Calculated properties

Crystal	Case	Method	Remark	Total energy relative to the ferroelectric orthorhombic (Pca2_1) film [meV per formula unit]
antipolar orthorhombic (Pbca) ZrO2 with Sr on 3.12% of the cation sites and compensating vacancies on 1.56% of the O sites	clamped to the polar phase's (111) plane at +2% biaxial strain, in its own lowest orientation, one quasi-random Zr31SrO63 cell	GGA-PBEsol	not checked against measurements	-0.7
tetragonal P42/nmc ZrO2 with Mg substituting 3.12% of the cation sites and charge-compensating vacancies on 1.56% of the O sites	coherent with the (001) plane of the polar phase at 0% biaxial strain, in its own most stable orientation, one SQS supercell (Zr31MgO63)	r²SCAN	the same calculation in r2SCAN+rVV10 missed its lab check	25.7